Computed values

AgCdI3 (Cc, No. 9) | GGA-PBEsol | density: 5.36 g/cm³
Ti2NbIn (P4/mmm, No. 123) | r²SCAN | density: 6.96 g/cm³ | cohesive energy: 4.71 eV/atom | states at Fermi level: 1.009 per eV per atom
thorium monotelluride (ThTe) (P-6m2, No. 187) | r2SCAN+rVV10 | density: 9.47 g/cm³ | energy above competing phases: 30 meV/atom | cohesive energy: 5.68 eV/atom | states at Fermi level: 0.313 per eV per atom [experiment: ThTe (CsCl type, Pm-3m): density 10.65 g/cm³ (X-ray density)]
LiAgI2 (I-42d) | r²SCAN | density: 4.48 g/cm³ | energy above competing phases: 3 meV/atom | cohesive energy: 2.59 eV/atom
BaCuSi2P3 (P21/m, No. 11) | r2SCAN+rVV10 | density: 3.88 g/cm³ | energy above competing phases: 15 meV/atom | cohesive energy: 4.39 eV/atom
CaLaH5 (R3m, No. 160) | r²SCAN | density: 3.60 g/cm³ | energy above competing phases: 24 meV/atom | cohesive energy: 3.19 eV/atom
NaNbB4 (P6/mmm, No. 191) | r²SCAN | density: 4.27 g/cm³ | cohesive energy: 5.80 eV/atom | states at Fermi level: 0.06 per eV per atom
ScAl2B4 (Immm, No. 71) | GGA-PBEsol | density: 3.47 g/cm³ | states at Fermi level: 0.10 per eV per atom
CuAuAl4 (I41/amd) | r²SCAN | density: 6.03 g/cm³ | energy above competing phases: 6 meV/atom | cohesive energy: 3.96 eV/atom | states at Fermi level: 0.28 per eV per atom
Cs6Tl4Ca5Br20 (P1, No. 1) | r2SCAN+rVV10 | density: 4.16 g/cm³ | energy above competing phases: 44 meV/atom | cohesive energy: 3.47 eV/atom
LiOsPt2 (P-6m2) | r²SCAN | density: 17.07 g/cm³ | energy above competing phases: 293 meV/atom | cohesive energy: 5.38 eV/atom | states at Fermi level: 0.60 per eV per atom
Cs2LiVO4 (Cmc21, No. 36) | r²SCAN | density: 4.26 g/cm³ | energy above competing phases: -28 meV/atom | cohesive energy: 4.82 eV/atom
NaMgBO3 (C2/m, No. 12) | r2SCAN+rVV10 | density: 2.33 g/cm³ | energy above competing phases: 121 meV/atom | cohesive energy: 5.50 eV/atom
Sn(TeO3)2 (Pc) | r²SCAN | density: 5.43 g/cm³ | cohesive energy: 4.06 eV/atom
Li2TeCl6 (P-31m, No. 162) | r2SCAN+rVV10 | density: 2.97 g/cm³ | energy above competing phases: 48 meV/atom | cohesive energy: 2.86 eV/atom
calcium hexafluoroplumbate(IV) (CaPbF6) (R-3, No. 148) | r²SCAN | density: 4.42 g/cm³ | energy above competing phases: 2 meV/atom | cohesive energy: 4.18 eV/atom
TiNbB4 (P6/mmm) | r²SCAN | density: 5.74 g/cm³ | energy above competing phases: -6 meV/atom | cohesive energy: 6.91 eV/atom | states at Fermi level: 0.23 per eV per atom
ScTeCl (P42/mmc) | r2SCAN+rVV10 | density: 3.84 g/cm³ | energy above competing phases: 46 meV/atom | cohesive energy: 4.55 eV/atom
Pd3HgTlSe2 (R-3m, No. 166) | r²SCAN | density: 10.14 g/cm³ | energy above competing phases: 7 meV/atom | cohesive energy: 3.20 eV/atom | states at Fermi level: 0.44 per eV per atom
LiCrS2 (P-3m1, No. 164) | r2SCAN+rVV10 | density: 3.30 g/cm³ | energy above competing phases: -81 meV/atom | cohesive energy: 4.19 eV/atom [experiment: density 3.26 g/cm³ (ordered NiAs type, X-ray density, X-ray diffraction)]
WMoO6 (P21/m, No. 11) | r2SCAN+D4 | density: 5.71 g/cm³ | energy above competing phases: 81 meV/atom | states at Fermi level: 0.11 per eV per atom
copper tungsten selenide (Cu2WSe4) (Pma2, No. 28) | r2SCAN+D4 | density: 6.13 g/cm³ | energy above competing phases: 18 meV/atom
GeH3F (Cmc21, No. 36) | r2SCAN+rVV10 | density: 2.45 g/cm³ | energy above competing phases: 90 meV/atom | cohesive energy: 2.97 eV/atom
Tc2Pt (R-3m, No. 166) | GGA-PBE | density: 14.64 g/cm³ | energy above competing phases: 91 meV/atom | cohesive energy: 6.61 eV/atom | states at Fermi level: 0.75 per eV per atom